DFT results

CAM-B3LYP predicts that a neutral lead vacancy in monoclinic K2PbZrSe4 (space group P2/m, monoclinic) (supercell size: 32 atoms) (remark: doubtful) has a computed width of the largest electronic gap close to EF of 3.021 eV and a computed HOMO-LUMO gap of 3.021 eV. HISS+SOC gives the monoclinic In2HfCl2Br4 (001) surface (space group C2/m, monoclinic) (slab thickness = 11.9 Å) an E_vac − E_VBM of 7.28 eV. HSE gives the rhombohedral ordered In0.5Al0.5Se (11-20) surface (space group R3m, rhombohedral) (slab thickness = 7.4 Å) a computed E_gap of 1.34 eV. TASK gives the orthorhombic caesium metavanadate (010) surface (space group Pbcm, orthorhombic) (slab thickness = 12.1 Å) an electron affinity (EA) of 2.44 eV. HSE predicts that chlorine incorporated on the oxygen sublattice in tetragonal La2Y2Ge2O (space group I4/mmm, tetragonal) (1/5 substitution) (remark: doubtful: the average over energy may be far from the value at the Fermi level itself, and can even change the other way) has an average DOS within approximately ±0.4 eV of the Fermi level of 0.639 states/eV per atom. GGA-PBEsol gives manganese incorporated on the cobalt sublattice in rhombohedral TaCoNiSi3 (space group R3m, rhombohedral) (1/4 substitution) a substitution energy E_sub of 0.76 eV. GGA-PBEsol predicts that a neutral nitrogen interstitial defect in rhombohedral LaY4Se5 (space group R-3m, rhombohedral) (supercell size: 30 atoms) has an average DOS within approximately ±0.4 eV of the Fermi level of 0.425 states/eV per atom. In experiments on SnSe (Pnma), the band gap is 0.9 eV (orthorhombic). HSE predicts that α-SnSe (space group Pnma) has a computed E_gap of 1.14 eV. GGA-PBEsol gives SrIn2I4 (space group C2/m) a CBM effective mass of 0.37 m0. TM gives the orthorhombic Ca2Ir2Ga (100) surface (space group Immm, orthorhombic) (slab thickness = 4.0 Å) an electron work function of 3.40 eV. MS-PBEl predicts that hexagonal Hf5NbN6 (space group P-6m2, hexagonal) has an average DOS within approximately ±0.4 eV of the Fermi level of 0.256 states/eV per atom. r²SCAN predicts that a neutral In-on-P antisite in In3GaPAs3 (space group P1) (32-atom cell, from the pure elements) has a formation energy E_f of 2.58 eV. GGA-PBEsol predicts that TaCrGe (space group P-62m) has an incompressibility of 226 GPa. r²SCAN gives a neutral indium vacancy (site 6 of 7) in monoclinic In7As3Sb4 (space group Cm, monoclinic) (supercell size: 42 atoms) an average outward relaxation of the first-neighbor shell around the defect of -0.453 Å and a maximum host-atom displacement of 0.477 Å. LAK predicts that triclinic Pb3Cd3S5Se (space group P1, triclinic) has a computed width of the largest electronic gap close to EF of 1.519 eV and a computed HOMO-LUMO gap of 1.519 eV. HSE predicts that a neutral scandium antisite on the magnesium site (next to 10 Mg and 2 Sc) in tetragonal Mg7Sc (space group I4/mmm, tetragonal) (supercell size: 72 atoms) has an average DOS within approximately ±0.4 eV of the Fermi level of 0.460 states/eV per atom.